crystal, case, method, remark, result
P42/nmc Hf0.25Zr0.75O2 containing 4.69% uncompensated V_O per O site, "relaxed lattice parameters and positions (zero stress), one Zr24Hf8O61 SQS, no configurational averaging", HSE06, not checked against measurements, calculated VBM–CBM gap (counting any defect levels) 1.54 eV
(10-10)-plane 180° domain wall of wz-GaN, zigzag inversion domain boundary IDB*, HSE06 on r²SCAN+rVV10 geometries, not checked against measurements; small changes of the gap are unreliable, "calculated VBM–CBM gap (of a single domain, on the supercell's k-mesh) 3.22 eV; calculated VBM–CBM gap (with the walls, on the supercell's k-mesh) 3.22 eV; ΔE_VBM relative to a single domain 0.03 eV; conduction-band edge shift relative to a single domain 0.03 eV"
Pca2₁ HfO2 with 6.25% Ce on the cation sites, "film orientation (111), -2% biaxial strain, Hf30Ce2O64 simulation cell, one quasi-random structure", HSE06 on r²SCAN+rVV10 geometries, not checked against measurements, calculated VBM–CBM gap (counting any defect levels) 4.11 eV
"monoclinic Hf0.5Zr0.5O2, space group P21/c, with Te substituted on 6.25% of the cation sublattice", "relaxed lattice parameters and positions (zero stress), one Hf15Zr15Te2O64 SQS, no configurational averaging", HSE06, not checked against measurements, calculated VBM–CBM gap (counting any defect levels) 4.51 eV
wurtzite GaN with 25% Fe on the cation sublattice, "relaxed lattice parameters and positions (zero stress), one Ga36Fe12N48 SQS, no configurational averaging", LDA, the same calculation in HSE06 missed its lab check; an electronic state is unsure, calculated VBM–CBM gap (counting any defect levels) 0.36 eV
polar orthorhombic (Pca21) HfO2 with Al on 6.25% of the cation sites and Ta on 6.25% of the cation sites, "(001) film at 0% biaxial strain, one quasi-random Hf28Al2Ta2O64 cell", PBEsol, not checked against measurements, calculated VBM–CBM gap (counting any defect levels) 3.77 eV
t-phase Hf0.5Zr0.5O2 (P42/nmc) with 12.5% Sc (cation-site basis) and 3.12% compensating O vacancies (O-site basis), "relaxed lattice parameters and positions (zero stress), one Hf14Zr14Sc4O62 SQS, no configurational averaging", r²SCAN+rVV10, not checked against measurements, calculated VBM–CBM gap (counting any defect levels) 4.57 eV
wurtzite-structure GaN containing 8.33 at.% strontium and 8.33 at.% zirconium relative to total cations, "relaxed lattice parameters and positions (zero stress), one Ga40Sr4Zr4N48 SQS, no configurational averaging", LDA, the same calculation in HSE06 missed its lab check, calculated VBM–CBM gap (counting any defect levels) 1.53 eV